Computed values

A neutral iridium-site vacancy (V_{Ir}) (site 2 of 5) in CrIr5 in Amm2 (36-atom supercell, Cr-rich conditions) was studied in DFT (LDA) (remark: doubtful: it includes the strain energy of another functional's geometry), where its formation enthalpy equals 2.10 eV.
Within DFT (PBEsol), a neutral Si vacancy (site 3 of 4) in Si4GeSn3 in P3m1 (32-atom cell, from the pure elements) is found to have a formation enthalpy of 1.62 eV.
Within r²SCAN+SOC, a neutral indium-site vacancy (V_{In}) in Y3Pt2AgIn3 in P31m (pure-element reservoirs, 27-atom supercell) (remark: doubtful: it includes the strain energy of another functional's geometry) is found to have a formation enthalpy of 1.32 eV.
Within rev-vdW-DF2, neutral platinum on the aluminum site (Pt_{Al}) (next to 8 Rh) in Rh3PtAl4 in P4/mmm (pure-element reservoirs, 32-atom supercell) (remark: doubtful: it includes the strain energy of another functional's geometry) is found to have a formation enthalpy of 2.53 eV.
Within DFT (r2SCAN), neutral interstitial phosphorus (P_{i}) in CsMg4PAs2 in P4/mmm (pure-element reservoirs, 32-atom supercell) is found to have a formation enthalpy of 2.14 eV.
Within DFT (PBEsol), a neutral Sr vacancy in Sr2NH in R-3m (28-atom cell, from the pure elements) is found to have a formation enthalpy of 4.32 eV.
A neutral Ti-on-Ga antisite in Ti2Ru3Ga in P-3m1 (36-atom cell, from the pure elements) was studied in hybrid DFT (HSE06) (remark: doubtful: it includes the strain energy of another functional's geometry), where its formation enthalpy equals -0.78 eV.
Within DFT (PBEsol), a neutral oxygen-site vacancy (V_{O}) (2-fold site) in NaInGe2O6 pyroxene (pure-element reservoirs, 40-atom supercell) is found to have a formation enthalpy of 3.51 eV.
A neutral indium-site vacancy (V_{In}) (site 4 of 7) in In7As3Sb4 in Cm (pure-element reservoirs, 42-atom supercell) was studied in r²SCAN+D4 (remark: doubtful: it includes the strain energy of another functional's geometry), where its formation enthalpy equals 2.62 eV.
A neutral silicon-site vacancy (V_{Si}) in Ca3CuIn3Si2 in P31m (pure-element reservoirs, 27-atom supercell) was studied in DFT (LDA) (remark: doubtful: it includes the strain energy of another functional's geometry), where its formation enthalpy equals 0.94 eV.
Within PET-OMAD-S (machine-learned potential), a neutral selenium-site vacancy (V_{Se}) (site 2 of 7) in NbW3SSe7 in Pm (pure-element reservoirs, 24-atom supercell) (remark: doubtful: it includes the strain energy of another functional's geometry) is found to have a formation enthalpy of 3.41 eV.
A neutral magnesium-site vacancy (V_{Mg}) in Mg2Ir2Si in P4/mbm (pure-element reservoirs, 40-atom supercell) was studied in hybrid DFT (HSE06) (remark: doubtful: it includes the strain energy of another functional's geometry), where its formation enthalpy equals 1.81 eV.
Neutral aluminum on the gallium site (Al_{Ga}) (site 2 of 3) in Ga2AlP3 in P-4m2 (pure-element reservoirs, 48-atom supercell) was studied in DFT (r2SCAN), where its formation enthalpy equals -0.45 eV.
Neutral copper on the nickel site (Cu_{Ni}) in NiCu2Al in Cm (pure-element reservoirs, 36-atom supercell) was studied in DFT (r2SCAN), where its formation enthalpy equals 0.23 eV.
Within r²SCAN+rVV10, neutral zinc on the tellurium site (Zn_{Te}) (site 1 of 2) in BeZnTe2 in Pmc21 (pure-element reservoirs, 32-atom supercell) is found to have a formation enthalpy of 4.29 eV.
Within DFT (PBEsol), a neutral Pu interstitial in PuPb2 in I41/amd (24-atom cell, Pb-rich) (remark: doubtful: the cell, or its vacuum, may be too small for this result) is found to have a formation enthalpy of 2.55 eV.
Within DFT (r2SCAN), a neutral Hf vacancy (site 1 of 3) in Hf5In3 in Cmmm (32-atom cell, In-rich) is found to have a formation enthalpy of 1.51 eV.
A neutral potassium-site vacancy (V_{K}) in RbKAgP in P21/m (pure-element reservoirs, 32-atom supercell) was studied in r²SCAN+D4, where its formation enthalpy equals 1.57 eV.
A neutral Pt vacancy (next to 12 Pt) in Pt3Cu in C2/m (36-atom cell, Pt-rich) was studied in DFT (PBEsol), where its formation enthalpy equals 1.01 eV.
Neutral titanium on the cobalt site (Ti_{Co}) (8-fold site) in Ti2Co4Al3 in P-3m1 (pure-element reservoirs, 36-atom supercell) was studied in DFT (PBEsol), where its formation enthalpy equals 1.72 eV.
Within r²SCAN+SOC, a neutral scandium-site vacancy (V_{Sc}) (site 2 of 2) in Sc3Te4 in Pbam (28-atom supercell, Sc-rich conditions) (remark: doubtful: it includes the strain energy of another functional's geometry) is found to have a formation enthalpy of 2.09 eV.
The neutral oxygen interstitial (O_{i}) in RbK4CuSb2 in R-3m (pure-element reservoirs, 32-atom supercell) was studied in DFT (r2SCAN), where its formation enthalpy equals -2.35 eV.
A neutral sodium-site vacancy (V_{Na}) in β2-Na2UF6 (pure-element reservoirs, 27-atom supercell) was studied in DFT (PBEsol), where its formation enthalpy equals 2.43 eV.
Neutral tin on the platinum site (Sn_{Pt}) (next to 3 Pt and 3 Sn) in Ba2Pt4InSn in P-3m1 (pure-element reservoirs, 32-atom supercell) was studied in DFT (r2SCAN) (remark: doubtful), where its formation enthalpy equals 0.73 eV.